compound & case & functional & remark & reaction threshold energy from thermochemistry at 0 K [eV] \\
\hline
the gas-phase dissociative electron attachment e⁻ + MoCl2Br → MoClBr + Cl⁻ & - & r2SCAN-D4//ωB97X-D3(BJ) & not checked against measurements & 0.46 \\
the gas-phase dissociative ionization e⁻ + GeCl → Ge⁺ + Cl + 2 e⁻ & - & ωB97M-V//ωB97X-D3(BJ) & not checked against measurements & 11.73 \\
gas-phase reaction e + ZrOI2 → ZrI2 + O⁺ + 2e & - & ωB97M-V//ωB97X-D3(BJ) & not checked against measurements & 21.36 \\
the gas-phase dissociative ionization e⁻ + SiHMeCl → SiHMe + Cl⁺ + 2 e⁻ & - & CCSD(T)//ωB97X-D3(BJ) & not checked against measurements & 16.59 \\
gas-phase dissociative ionization e⁻ + V(NMe2)3 → V(NMe2)2 + NMe2⁺ + 2 e⁻ & - & PBE0-D3(BJ)//ωB97X-D3(BJ) & not checked against measurements; a ground state's spin is unsure; the ion is taken intact, though it has a lower isomer & 11.66 \\
gas-phase dissociative electron attachment e⁻ + TaCl(OEt) → Ta(OEt) + Cl⁻ & - & r2SCAN-D4//ωB97X-D3(BJ) & not checked against measurements; a ground state's spin is unsure & 2.14 \\
gas-phase reaction e + WHCl2 → WHCl + Cl⁺ + 2e & - & ωB97M-V//ωB97X-D3(BJ) & not checked against measurements & 17.51 \\
gas-phase ion-pair formation e⁻ + Ir(C5Me5)(C2H4)2 → Ir(C5Me5)(C2H4)⁻ + C2H4⁺ + e⁻ & - & B2GP-PLYP-D3(BJ)//ωB97X-D3(BJ) & not checked against measurements & 11.90 \\
gas-phase dissociative electron attachment e⁻ + GaMeF2 → GaF2 + CH3⁻ & - & CCSD(T)//ωB97X-D3(BJ) & not checked against measurements & 3.32 \\
polar dissociation of an isolated CoBr(CO)2 molecule to Co(CO)2⁺ and Br⁻ by electron impact & - & B2GP-PLYP-D3(BJ)//ωB97X-D3(BJ) & not checked against measurements & 6.98 \\
dissociative attachment process e + AsOBr3 → O⁻ + AsBr3 in the gas phase & - & CCSD(T)//ωB97X-D3(BJ) & not checked against measurements & 1.76 \\
polar dissociation of an isolated RhCl(PF3)2 molecule to Rh(PF3)2⁺ and Cl⁻ by electron impact & - & B2GP-PLYP-D3(BJ)//ωB97X-D3(BJ) & not checked against measurements & 7.75 \\
the gas-phase dissociative ionization e⁻ + Nb(NtBu)(NEt2) → Nb(NEt2) + NtBu⁺ (rearranged) + 2 e⁻ & - & ωB97M-V//ωB97X-D3(BJ) & not checked against measurements; a ground state's spin is unsure & 11.07 \\
electron-induced heterolytic dissociation RuCl2(CO)4 → RuCl2(CO)3⁻ + CO⁺ in the gas phase & - & B2GP-PLYP-D3(BJ)//ωB97X-D3(BJ) & not checked against measurements & 12.34 \\
gas-phase ion-pair formation e⁻ + InMeCl2 → InCl2⁻ + CH3⁺ + e⁻ & - & B2GP-PLYP-D3(BJ)//ωB97X-D3(BJ) & not checked against measurements & 9.04 \\
gas-phase DEA reaction RhOI + e⁻ → RhI⁻ + O & - & r2SCAN-D4//ωB97X-D3(BJ) & not checked against measurements & 2.58 \\
gas-phase ion-pair formation e⁻ + SiCl2(SMe) → SiCl(SMe)⁺ + Cl⁻ + e⁻ & - & r2SCAN-D4//ωB97X-D3(BJ) & not checked against measurements & 8.02 \\
the gas-phase dissociative electron attachment e⁻ + WO(OH) → W(OH) + O⁻ & - & CCSD(T)//ωB97X-D3(BJ) & not checked against measurements; a ground state's spin is unsure & 6.27 \\
the gas-phase dissociative ionization e⁻ + AlH3(PH3) → AlH3⁺ + PH3 + 2 e⁻ & - & ωB97M-V//ωB97X-D3(BJ) & not checked against measurements & 10.90 \\
gas-phase ion-pair formation e⁻ + AlCpH2 → AlH2⁺ + Cp⁻ + e⁻ & - & ωB97M-V//ωB97X-D3(BJ) & not checked against measurements & 8.68 \\
gas-phase InF⁺ production via e⁻ + InF(NH2) → InF⁺ + NH2 + 2e⁻ & - & CCSD(T)//ωB97X-D3(BJ) & not checked against measurements & 10.85 \\
gas-phase dissociative ionization e⁻ + PdH(acac) → Pd(acac) + H⁺ + 2 e⁻ & acac: acetylacetonato & B2GP-PLYP-D3(BJ)//ωB97X-D3(BJ) & not checked against measurements & 15.80 \\
gas-phase dissociative ionization e⁻ + SiH2(NHtBu) → SiH(NHtBu) + H⁺ + 2 e⁻ & - & ωB97M-V//ωB97X-D3(BJ) & not checked against measurements & 15.47 \\
the gas-phase dissociative electron attachment e⁻ + PtOCl → PtCl + O⁻ & - & PBE0-D3(BJ)//ωB97X-D3(BJ) & not checked against measurements; a ground state's spin is unsure & 2.58 \\
process e⁻ + ZnH(CF3) → ZnH⁻ + CF3 (DEA, gas phase) & - & CCSD(T)//ωB97X-D3(BJ) & not checked against measurements & 2.47 \\
dissociative attachment process e + MoOBr → Br⁻ + MoO in the gas phase & - & B2GP-PLYP-D3(BJ)//ωB97X-D3(BJ) & not checked against measurements & 0.97 \\
polar dissociation of an isolated MnH(CO) molecule to Mn(CO)⁺ and H⁻ by electron impact & - & ωB97M-V//ωB97X-D3(BJ) & not checked against measurements & 8.50 \\
polar dissociation of an isolated CHF2CF2CHF2 molecule to CHF2CF2CHF⁺ and F⁻ by electron impact & parent molecule: 1,1,2,2,3,3-hexafluoropropane & PBE0-D3(BJ)//ωB97X-D3(BJ) & not checked against measurements & 10.84 \\
the gas-phase dissociative ionization e⁻ + BH3(NMe3) → BH2(NMe3) + H⁺ + 2 e⁻ & - & CCSD(T)//ωB97X-D3(BJ) & not checked against measurements & 17.94 \\
gas-phase dissociative ionization e⁻ + Ru(MeCp)2 → Ru(MeCp)⁺ + MeCp + 2 e⁻ & - & B2GP-PLYP-D3(BJ)//ωB97X-D3(BJ) & not checked against measurements & 11.71 \\
dissociative electron attachment to gas-phase CHF=CH giving F⁻ + C2H2 & parent molecule: 2-fluorovinyl radical & CCSD(T)//ωB97X-D3(BJ) & not checked against measurements & -1.48 \\
the gas-phase ion-pair formation e⁻ + BMe(AsH3) → B(AsH3)⁺ + CH3⁻ + e⁻ & - & PBE0-D3(BJ)//ωB97X-D3(BJ) & not checked against measurements; a ground state's spin is unsure & 10.62 \\